DFT results

When Na2Se4SiZn (space group I-42m, No. 121) is calculated with r2SCAN+D3(BJ), the harmonic mean of the directional hole effective masses is 0.885 m0.
When GaInN3Sc (space group Imm2, No. 44) is calculated with PBEsol, the harmonic mean of the directional hole effective masses is 0.461 m0.
We ran mBEEF on Sr2Pb4Te5S (space group C2/m) and found that its harmonic mean of the directional hole effective masses is 0.194 m0.
We ran TM on O6Pb2Ti (space group P-31m, No. 162) and found that its harmonic mean of the directional hole effective masses is 0.654 m0.
We ran LDA on KGaO2 (space group P63/mmc) (remark: doubtful) and found that its harmonic mean of the directional hole effective masses is 1.531 m0.
We ran r2SCAN on LaNbO6PbZn (space group R3, No. 146) and found that its harmonic mean of the directional hole effective masses is 2.126 m0, its VRH shear modulus G is 48.82 GPa, its Hill-averaged Young's modulus is 129.0 GPa, its Poisson's ratio (Voigt–Reuss–Hill average) is 0.321 and its longitudinal sound velocity v_l (polycrystalline) is 4.930 km/s.
When BiBr6CsSr (space group P312, No. 149) is calculated with r2SCAN (remark: doubtful), the harmonic mean of the directional hole effective masses is 9.226 m0.
We ran r2SCAN on YInF6 (space group Fm-3m) (remark: doubtful) and found that its harmonic mean of the directional hole effective masses is 3.995 m0.
When Ag2KPTe4 (space group I-42m, No. 121) is calculated with r2SCAN (remark: doubtful: the gap is so narrow that the bands may be inverted), the harmonic mean of the directional hole effective masses is 0.476 m0.
We ran PBEsol on Ag2Sc2SSe3 (space group C2) and found that its harmonic mean of the directional hole effective masses is 1.134 m0 and its maximum zone-centre vibrational frequency of the computational cell is 344.3 1/cm.
We ran r2SCAN on Cu2I4Mn (space group I-42m, No. 121) and found that its harmonic mean of the directional hole effective masses is 0.998 m0, its maximum zone-centre vibrational frequency of the computational cell is 198.4 1/cm and its max. atomic spin moment m_s is 4.518 μ_B.
When CuLu3O6 (space group P-1, No. 2) is calculated with vdW-DF-C09 (remark: doubtful), the harmonic mean of the directional hole effective masses is 1.220 m0.
We ran OFR2 on Cd2HgMg2Te5 (space group Imm2, No. 44) and found that its harmonic mean of the directional hole effective masses is 0.281 m0.
When AlIn2N4Sc (space group P2/m, No. 10) is calculated with PBEsol, the harmonic mean of the directional hole effective masses is 0.449 m0, the VRH shear modulus G is 117.7 GPa, the Hill-averaged Young's modulus is 295.9 GPa, the Poisson's ratio (Voigt–Reuss–Hill average) is 0.257 and the longitudinal sound velocity v_l (polycrystalline) is 7.372 km/s.
When Bi2NbO8Ta (space group C2, No. 5) is calculated with SG4, the harmonic mean of the directional hole effective masses is 0.702 m0.
We ran LDA on SnHfSi2O8 (space group Cmm2) and found that its harmonic mean of the directional hole effective masses is 1.763 m0.
We ran PBEsol on Mg2BeBN3 (space group P63/mmc) and found that its harmonic mean of the directional hole effective masses is 1.169 m0.
When HgMg3O4 (space group P3m1, No. 156) is calculated with r2SCAN (remark: doubtful), the harmonic mean of the directional hole effective masses is 1.071 m0.
We ran SOGGA11 on Be2P2Sr (space group I4/mmm, No. 139) and found that its harmonic mean of the directional hole effective masses is 0.480 m0, its VRH shear modulus G is 36.60 GPa, its Hill-averaged Young's modulus is 92.10 GPa, its second-order elastic constant C11 is 154.9 GPa and its second-order elastic constant C12 is 12.46 GPa.
When NaPdO6Br (space group P312) is calculated with r2SCAN (remark: doubtful: two programs disagree under PBEsol), the harmonic mean of the directional hole effective masses is 8.642 m0.
When K2N9Na (space group C2/m, No. 12) is calculated with PBEsol, the harmonic mean of the directional hole effective masses is 2.360 m0, the VRH shear modulus G is 5.19 GPa, the Hill-averaged Young's modulus is 14.33 GPa, the maximum zone-centre vibrational frequency of the computational cell is 2146 1/cm, the E_mix (ref. KN3 and NaN3, both R-3m) is 4.665 meV atom⁻¹ and the Poisson's ratio (Voigt–Reuss–Hill average) is 0.380.
We ran r2SCAN+D3(BJ) on Lu3ScC2F4 (space group Cm) (remark: doubtful) and found that its harmonic mean of the directional hole effective masses is 0.914 m0.
When Mg3Se4Te2Zn3 (space group P3m1, No. 156) is calculated with AM05, the harmonic mean of the directional hole effective masses is 0.297 m0.
When HgOSbSe (space group C2, No. 5) is calculated with r2SCAN, the harmonic mean of the directional hole effective masses is 0.734 m0.
We ran r2SCAN on PbSe4Sr4Te (space group I4/m, No. 87) (remark: doubtful) and found that its harmonic mean of the directional hole effective masses is 0.230 m0.
We ran LDA on CdMg2Se5Zn2 (space group I-4m2, No. 119) and found that its harmonic mean of the directional hole effective masses is 0.307 m0.
We ran AM05 on Ga2O5Zn2 (space group R3m, No. 160) and found that its harmonic mean of the directional hole effective masses is 1.220 m0.
We ran PBEsol on Br6MgRbSb (space group P312, No. 149) (remark: doubtful) and found that its harmonic mean of the directional hole effective masses is 7.182 m0.
When PbSe6Si2Sn (space group P312, No. 149) is calculated with HLE17, the harmonic mean of the directional hole effective masses is 1.462 m0.
We ran r2SCAN+D3(BJ) on H4KRb3 (space group Cmmm, No. 65) (remark: doubtful) and found that its harmonic mean of the directional hole effective masses is 0.993 m0.
We ran r2SCAN on Al3As3GaSb (space group Amm2, No. 38) and found that its harmonic mean of the directional hole effective masses is 0.222 m0.
We ran PBEsol on AlBeInS2Se2 (space group C2, No. 5) and found that its harmonic mean of the directional hole effective masses is 0.500 m0, its VRH shear modulus G is 26.94 GPa, its Hill-averaged Young's modulus is 68.06 GPa, its maximum zone-centre vibrational frequency of the computational cell is 536.0 1/cm, its E_mix (ref. BeInAlSe4 and BeInAlS4, both I-4) is 4.104 meV atom⁻¹ and its Poisson's ratio (Voigt–Reuss–Hill average) is 0.263.